| compound | symmetry | case | method | remark | result |
|---|---|---|---|---|---|
| TiHCpCl2 adsorbed on Al-terminated Al3Ti(110) | - | - | rev-vdW-DF2 | - | shortest Ti-Al distance (adsorbate Ti, surface Al) 2.98 Å; shortest Ti(adsorbate)–Ti(surface) bond length 3.00 Å; shortest Cl-Al distance (adsorbate Cl, surface Al) 2.31 Å; shortest H-Ti distance (adsorbate H, surface Ti) 1.80 Å; longest Ti–C bond in the adsorbed species 2.41 Å; largest C-C bond length inside the adsorbate 1.42 Å |
| Al-Sc compound Al$_3$Sc | Pm$\bar{3}$m | freestanding 3.07 nm (111) film, 13 atomic layers thick, top surface covered by an ordered nitrogen overlayer at 3.5 atoms nm⁻², T = 300 K, current ∥ [1$\bar{2}$1] | PBEsol on rescaled r2SCAN geometries | not checked against measurements | conductance per unit width in the ballistic limit (Fermi energy shifted by -0.2 eV) 14.4 G₀/nm; conductance per unit width in the ballistic limit (Fermi energy shifted by -0.1 eV) 14.0 G₀/nm; conductance per unit width in the ballistic limit (Fermi energy shifted by +0.1 eV) 13.3 G₀/nm; conductance per unit width in the ballistic limit (Fermi energy shifted by +0.2 eV) 13.5 G₀/nm |
| gaseous GeH2MeCl⁺ | - | doublet, cation of: chloro(methyl)germane | ωB97X-D3(BJ) | - | angle between two Ge–H bonds 124 degrees |
| Ir(CH$_2$CHCH$_2$)(CH$_2$CHCH)/IrSi(011), Si-terminated, axes b < a < c | - | - | rev-vdW-DF2 | - | shortest Ir-Si distance (adsorbate Ir, surface Si) 2.42 Å; shortest Ir(adsorbate)–Ir(surface) bond length 2.82 Å; shortest C-Si distance (adsorbate C, surface Si) 1.90 Å; shortest C-Ir distance (adsorbate C, surface Ir) 2.19 Å; longest Ir–C bond in the adsorbed species 2.32 Å; largest C-C bond length inside the adsorbate 1.53 Å |
| amorphous SiO2 with 4.1 OH per nm² | - | reaction O-H* + Hf(MeCp)2Me(OMe) → O-Hf(MeCp)2(OMe)* + CH4 (Hf(MeCp)2Me(OMe) = methoxo(methyl)bis(methylcyclopentadienyl)hafnium) at a full inhibitor layer of (dimethylamino)trimethylsilane (bound by SiMe3(NMe2) + H* → SiC3H9* + C2H7N; 2.8 per nm²), less one molecule per cell,, 1.45 nm² cell, gas at 10 Pa | transition-state theory on HSE06-D3(BJ)//r2SCAN+rVV10 | not checked against measurements; one patch of a glass that a learned potential made; the slab has a lower form; with estimated vibrations | log10 of the net rate per site in s⁻¹ at 150 °C, ignoring competing reactions -9.0; log10 of the net rate per site in s⁻¹ at 250 °C, ignoring competing reactions -8.0; log10 of the net rate per site in s⁻¹ at 350 °C, ignoring competing reactions -7.3 |
| gas-phase reaction Mo(NtBu)2(StBu)2 + H2 → Mo(NtBu)2H(StBu) + tBuSH | - | - | PBE0-D3(BJ) | not checked against measurements | reaction enthalpy at 298 K 103.0 kJ mol⁻¹; entropy change of the reaction at 298 K and 1 bar 84 J/(mol K) |
| low-density amorphous InGaZnO$_4$ (4.75 g/cm³) | - | O atom (bonded to 1 In and 2 Zn; 3.89 Å from the defect) at interstitial H (charge -1; as H on metal; nearest metals Ga at 1.6 Å, Zn at 2.4 Å, Ga at 3.3 Å, Zn at 3.4 Å and Zn at 3.5 Å) | HSE06 on r2SCAN geometries | such values missed their lab check; a learned potential made the glass; usually not the lowest form at this charge | ¹⁷O NMR quadrupolar coupling parameter C_Q 4.69 MHz |
| bare TiN(100) | - | tricarbonyl(trimethylenemethane)ruthenium adsorbed on a full inhibitor layer of pivalic acid (bound by tBuCOOH → C5H9O2* + ½ H2; 3.9 per nm²), less one molecule per cell,, 1.78 nm² cell | r2SCAN+rVV10 | not checked against measurements | molecular adsorption energy (negative if bound) -0.45 eV |
| β-Si$_3$N$_4$ | - | substitutional Zn impurity at the Si site, charge -1, spin 1/2, about Cs symmetry, nucleus: Si with 4 N at 1.72 to 1.74 Å, 1.74 Å from the atom with the most spin, mean of 2 alike | DD-PBE0 on HSE06 geometries | the isotropic part lacks core polarization | ²⁹Si Fermi contact term 28.6 MHz; anisotropic ²⁹Si hyperfine constant b (A∥ = a + 2b) 0.34 MHz |
| HfO$_2$ (polar orthorhombic Pca2₁) doped with Nd on 6.25% of the cation sublattice and charge-balanced by vacancies on 1.56% of O sites | - | film orientation (111), -2% biaxial strain, Hf$_{30}$Nd$_2$O$_{63}$ simulation cell, one quasi-random structure | GGA-PBEsol | not checked against measurements | ε$_r$^S (static, mean) 22.4; ε$_⊥$ (static, normal to the film plane, fixed strain) 24.4; average ion-clamped dielectric constant ε$_∞$ 5.09; clamped static relative permittivity along a (long axis) 19.7; static dielectric constant along b at fixed strain 23.7; polar-axis (c) static dielectric constant, strain-clamped 23.8 |
| gaseous Hf(OMe)3(OiPr) | - | - | PBE0-D3(BJ) | - | R(Hf-O), central atom-ligand 1.916 Å; intrinsic atomic orbital charge on the central Hf 1.57 e; Bader charge of the central Hf atom 2.69 e |
| a-In–Ga–Zn–O with cation ratio In:Ga:Zn = 3:1:2 | - | In atom (neighbours O at 2.03, 2.24, 2.25 and 2.28 Å; H at 1.74 Å; nearest metal Zn at 2.99 Å; 1.74 Å from the defect) at interstitial H (charge -1; as H on metal; nearest metals In at 1.7 Å, Zn at 2.4 Å, Zn at 2.4 Å, Zn at 2.5 Å and In at 2.8 Å) | r2SCAN ΔSCF | not checked against measurements; a learned potential made the glass; usually not the lowest form at this charge; without the cell's charged background, about 0.2 eV higher per unit of positive charge | XPS chemical shift ΔE$_b$ of the In 3d level relative to its mean in the defect-free film 0.11 eV |
| 4H-SiC | P63mc | N on C's site next to a vacancy of C, 4H polytype, charge 0, spin 1/2, on the hexagonal site of C and the quasi-cubic site of C, about Cs symmetry | PBEsol on HSE06 geometries | - | net spin magnetization summed over all C sites 0.37 electrons; net spin magnetization summed over all N sites 0.00 electrons; net spin magnetization summed over all Si sites 0.63 electrons |
| the gas-phase reaction MoF6 + Si(NH2)(OSiH3)3 → Mo(NHSi(OSiH3)3)F5 + HF | - | second reactant: a molecular model of an amino group on oxide; surface modeled: silicon oxynitride | ωB97X-D3(BJ) | - | activation entropy ΔS‡ at 298 K and 1 bar for the singlet pathway from isolated reactants -207.6 J/(mol K); ZPE contribution to ΔH‡ relative to the separated reactants on the singlet surface 2.7 kJ mol⁻¹ |
| hydroxylated m-HfO$_2$($\bar{1}$11) with terminal and bridging OH coverages of 2.3 and 2.3 nm⁻² | - | C atom (in C4H10O3P; bonded to 2 H, C and P) of reacted BuPO3H2 (split into C4H10O3P (on Hf) and H (on O)), surface coverage 0.76 nm⁻² | PBEsol ΔSCF on r2SCAN+rVV10 geometries | not checked against measurements; other products may be lower | core-level C 1s binding-energy shift (relative to C bonded to 2 H, C and P in gaseous BuPO3H2) -0.63 eV |
| gaseous AlMePh | - | name: methyl(phenyl)aluminium | ωB97M-V without VV10//ωB97X-D3(BJ) | - | dipole moment μ 0.35 D |
| the gas-phase dissociative electron attachment e⁻ + WH2F2 → WHF2⁻ + H | - | - | r2SCAN-D4//ωB97X-D3(BJ) | not checked against measurements; a ground state's spin is unsure | thermodynamic threshold energy at 0 K 1.96 eV |
| aqueous SiF$_3$-OSiH$_3$ + NH$_3$ reaction (Si–O cleavage, SiO$_2$ cluster model) | - | explicit solvation by 3 further H2O, 1 mol dm⁻³ etchant, associative mechanism as an alternative to the lowest route found | r2SCAN-D4/SMD//B3LYP-D4 | this method missed its lab check; rough, as a constrained structure stands in for a saddle | free energy of activation ΔG$_{act}$ (25 °C, max. rise from reactants or any prior minimum) 84.7 kJ mol⁻¹ |
| gas-phase dissociative ionization e⁻ + Si(vinyl)F3 → Si(vinyl)F2 + F⁺ + 2 e⁻ | - | - | ωB97M-V//ωB97X-D3(BJ) | not checked against measurements | thermodynamic threshold energy at 0 K 24.47 eV |
| fcc Cu(322) with a flat, clean surface | - | primitive surface cell | r²SCAN | - | outermost interlayer spacing change (+ expansion, − contraction) -17.9 % |
| polar orthorhombic (Pca21) ZrO2 with Sc on 6.25% of the cation sites and compensating vacancies on 1.56% of the O sites | - | (111) film at +2% biaxial strain, one quasi-random Zr30Sc2O63 cell, single domain, axis 1 the long one and 3 along the polarization as counted from fluorite | r2SCAN+rVV10 | not checked against measurements | elastic tensor component C$_{11}$ 293 GPa; elastic tensor component C$_{22}$ 365 GPa; elastic tensor component C$_{33}$ 372 GPa; elastic tensor component C$_{23}$ 115 GPa; elastic tensor component C$_{13}$ 80 GPa; elastic tensor component C$_{12}$ 107 GPa |
| wurtzite ZnO | P6$_3$mc | interstitial Li atom, q = +1, n$_{def}$ = 1 × 10²⁰ cm⁻³, no scattering by free carriers | PBEsol (partly with r2SCAN force constants) + T-matrix and Boltzmann transport | the same calculation in r2SCAN missed its lab check on dopants that give free carriers; the defect's scattering is probably a little low; the longest shear waves are probably too slow | average phonon-defect scattering rate at 0.5 THz 0.013 ns⁻¹; average phonon-defect scattering rate at 1 THz 0.23 ns⁻¹ |
| a free-standing (-111) film of 5 cation layers cut from monoclinic (P21/c) ZrO2 | - | with 1 HCl taken up on each face per 44 Å² cell | PBEsol on r2SCAN+rVV10 geometries | not checked against measurements; sensitive to the arrangement of H | magnitude of the vacuum-level offset between the two faces 0.00 eV |
| bare C54-TiSi2(001) | - | reaction Hf(NMe2)4 → Hf(NMe2)3* + NMe2* (Hf(NMe2)4 = tetrakis(dimethylamido)hafnium) at a full inhibitor layer of butanal (bound by butanal → C4H7O* + H*; 3.8 per nm²), less one molecule per cell,, 1.57 nm² cell, gas at 10 Pa | transition-state theory on optB88-vdW//r2SCAN+rVV10 | not checked against measurements; from a constrained structure, not a true saddle; the inhibitors move aside, over an unknown barrier; the slab has a lower form; with estimated vibrations | log10 k$_{fwd}$ (k$_{fwd}$ in s⁻¹, adsorbed reactant) at 250 °C -11.8 |